Q: What does ωB97M-V//ωB97X-D3(BJ) give for dissociative ionization of gas-phase RuHF by electron impact to give RuH⁺ + F + 2e⁻ (remark: not checked against measurements; a ground state's spin is unsure)?
A: The thermochemical threshold Eth(0 K) is 12.60 eV.

Q: What does ωB97M-V//ωB97X-D3(BJ) give for the gas-phase ion-pair formation e⁻ + Rh(C4H6) → Rh⁻ + 1,3-C4H6⁺ + e⁻ (ligand: butadiene) (remark: not checked against measurements; an atom's spin-orbit lowering may be too small)?
A: The thermochemical threshold Eth(0 K) is 9.85 eV.

Q: What does r2SCAN-D4//ωB97X-D3(BJ) give for the gas-phase dissociative ionization e⁻ + GaH(OH)2 → Ga(OH)2 + H⁺ + 2 e⁻ (remark: not checked against measurements)?
A: The thermochemical threshold Eth(0 K) is 16.84 eV.

Q: What does r2SCAN-D4//ωB97X-D3(BJ) give for the gas-phase ion-pair formation e⁻ + Ga(allyl)Me → Ga(allyl)⁺ + CH3⁻ + e⁻ (remark: not checked against measurements)?
A: The thermochemical threshold Eth(0 K) is 8.54 eV.

Task: estimate the CCSD(T)//ωB97X-D3(BJ) result for the gas-phase dissociative ionization e⁻ + pyridine → C5H4N⁺ (SMILES [c]1ccncc1) + H + 2 e⁻.
Answer: thermochemical threshold Eth(0 K) 13.23 eV

Task: estimate the PBE0-D3(BJ)//ωB97X-D3(BJ) result for the gas-phase dissociative ionization e⁻ + GaH2(SiMe3) → GaH(SiMe3) + H⁺ + 2 e⁻ (remark: not checked against measurements).
Answer: thermochemical threshold Eth(0 K) 16.79 eV

Task: estimate the B2GP-PLYP-D3(BJ)//ωB97X-D3(BJ) result for dissociative ionization of gaseous Sb(CF3)3 by electron impact to give Sb(CF3)2 + CF3⁺ + 2 e⁻ (remark: not checked against measurements).
Answer: thermochemical threshold Eth(0 K) 11.31 eV

Task: estimate the ωB97M-V//ωB97X-D3(BJ) result for the gas-phase dissociative ionization e⁻ + SiCl3(OPh) → SiCl2(OPh) + Cl⁺ + 2 e⁻ (remark: not checked against measurements).
Answer: thermochemical threshold Eth(0 K) 17.88 eV

Q: What does r2SCAN-D4//ωB97X-D3(BJ) give for the gas-phase dissociative electron attachment e⁻ + AlClBr2 → AlClBr + Br⁻ (remark: not checked against measurements)?
A: The thermochemical threshold Eth(0 K) is 0.83 eV.

Task: estimate the r2SCAN-D4//ωB97X-D3(BJ) result for the gas-phase ion-pair formation e⁻ + RuCpEt → RuCp⁺ + C2H5⁻ + e⁻ (remark: not checked against measurements).
Answer: thermochemical threshold Eth(0 K) 9.25 eV

Task: estimate the PBE0-D3(BJ)//ωB97X-D3(BJ) result for the gas-phase dissociative electron attachment e⁻ + Rh(hfac)(cod) → Rh(cod)⁻ + hfac (cod: 1,5-cyclooctadiene, hfac: hexafluoroacetylacetonato) (remark: not checked against measurements; a ground state's spin is unsure).
Answer: thermochemical threshold Eth(0 K) 4.67 eV

Task: estimate the PBE0-D3(BJ)//ωB97X-D3(BJ) result for Cl atom elimination from SbHCl2 upon gas-phase electron capture to leave the SbHCl⁻ anion (remark: not checked against measurements).
Answer: thermochemical threshold Eth(0 K) 1.71 eV

Q: What does CCSD(T)//ωB97X-D3(BJ) give for the gas-phase dissociative ionization e⁻ + AlCl(AsH3) → AlCl⁺ + AsH3 + 2 e⁻ (remark: not checked against measurements)?
A: The thermochemical threshold Eth(0 K) is 9.29 eV.

Task: estimate the B2GP-PLYP-D3(BJ)//ωB97X-D3(BJ) result for the gas-phase dissociative ionization e⁻ + WCl5(OiPr) → WCl5⁺ + OiPr + 2 e⁻ (remark: not checked against measurements).
Answer: thermochemical threshold Eth(0 K) 11.70 eV

Task: estimate the ωB97M-V//ωB97X-D3(BJ) result for the gas-phase dissociative electron attachment e⁻ + Ni(OH)(Me-amd) → Ni(OH) + Me-amd⁻ (Me-amd: N,N'-dimethylacetamidinato) (remark: not checked against measurements).
Answer: thermochemical threshold Eth(0 K) 1.95 eV

Task: estimate the r2SCAN-D4//ωB97X-D3(BJ) result for the gas-phase ion-pair formation e⁻ + LaH(OMe)2 → La(OMe)2⁺ + H⁻ + e⁻ (remark: not checked against measurements).
Answer: thermochemical threshold Eth(0 K) 6.78 eV